{"formula": "KTiS2", "sg": "R-3m, no. 166", "xc": "r²SCAN", "shear modulus [GPa]": 38.6, "Young's modulus [GPa]": 95.0, "Poisson ratio": 0.23, "density [g/cm³]": 2.99, "hydrostatic bulk modulus [GPa]": 58.9, "universal anisotropy index": 0.62}
{"formula": "Cs2Tl2CaCl6", "sg": "C2/m, no. 12", "xc": "r²SCAN + SOC", "valence spin splitting [meV]": 0.00, "valence spin splitting coefficient α [eV Å]": 0.00, "conduction spin splitting [meV]": 0.00, "conduction spin splitting coefficient α [eV Å]": 0.00}
{"formula": "Hf2C", "sg": "Fd-3m, no. 227", "xc": "r²SCAN", "plasma frequency [eV]": 2.77, "rms Fermi velocity [×10⁵ m/s]": 3.81, "resistivity times mean free path [×10⁻¹⁶ Ω m²]": 29.7}
{"formula": "La12AgIn3", "sg": "P4/mmm, no. 123", "xc": "r²SCAN", "nearest neighbours (La–Ag) [Å]": 3.51, "nearest neighbours (La–La) [Å]": 3.51, "nearest neighbours (La–In) [Å]": 3.56}
{"formula": "Cs3RhH6", "sg": "Fm-3m, no. 225", "xc": "r²SCAN", "mean electron effective mass [electron masses]": 0.59}
{"formula": "TiNiAu", "sg": "I4mm, no. 107", "xc": "r²SCAN", "interband ε2 (0.5 eV)": 2.9, "interband ε2 (0.75 eV)": 20, "interband ε2 (1 eV)": 18, "interband ε2 (1.25 eV)": 10, "interband ε2 (1.5 eV)": 20, "interband ε2 (2 eV)": 20}
{"formula": "YAl3O6", "sg": "C2/c, no. 15", "xc": "r²SCAN", "elastic constant (C11) [GPa]": 304, "elastic constant (C12) [GPa]": 112, "elastic constant (C13) [GPa]": 112, "elastic constant (C22) [GPa]": 275, "elastic constant (C23) [GPa]": 103, "elastic constant (C33) [GPa]": 313}
{"formula": "Na3Pr2HoSe6", "sg": "C2/m", "xc": "HSE06", "remark": "4f levels left out", "calculated least direct gap [eV]": 2.92}
{"formula": "Sc3FeAl3Sn2", "sg": "P-62m", "xc": "r²SCAN", "volume [Å³ per atom]": 19.2}
{"formula": "Rb2Sc2HfS6", "sg": "C2/m, no. 12", "xc": "r²SCAN+rVV10 shifted to the HSE06 gap", "onset of direct absorption at 1 per μm [eV]": 3.42, "calculated onset above band gap [eV]": 0.82, "onset of direct absorption at 10 per μm [eV]": 3.48, "direct absorption at 589 nm [per μm]": 0.00, "efficiency of an ideal solar cell 0.5 μm thick by direct absorption [%]": 1.2}
{"formula": "K2MgMo2O8·2H2O", "sg": "P-1", "xc": "r²SCAN", "mean Bader charge (K) [e]": 0.88, "mean Bader charge (Mg) [e]": 1.78, "mean Bader charge (Mo) [e]": 2.69, "mean Bader charge (O) [e]": -1.15, "mean Bader charge (H) [e]": 0.64}
{"formula": "Mg3PdCu2", "sg": "P4/mmm, no. 123", "xc": "r²SCAN", "interband ε2 (0.5 eV)": 46, "interband ε2 (0.75 eV)": 50, "interband ε2 (1 eV)": 23, "interband ε2 (1.25 eV)": 11, "interband ε2 (1.5 eV)": 8.6, "interband ε2 (2 eV)": 12}
{"formula": "Sr3Rh2Pd2Sb4", "sg": "P-3m1", "xc": "r²SCAN+rVV10", "permittivity at 633 nm (ε1)": -1.8, "permittivity at 633 nm (ε2)": 12}
{"formula": "RbIn(CO3)2", "sg": "R-3, no. 148", "xc": "r²SCAN", "r2SCAN gap without the coupling [eV]": 4.11}
{"formula": "MgSi2", "sg": "R-3m", "xc": "r²SCAN", "volume [Å³ per atom]": 19.2}
{"formula": "Cu3NbTe2S2", "sg": "Cmm2, no. 35", "xc": "r²SCAN", "mean Bader charge (Cu) [e]": 0.32, "mean Bader charge (Nb) [e]": 1.50, "mean Bader charge (Te) [e]": -0.41, "mean Bader charge (S) [e]": -0.83}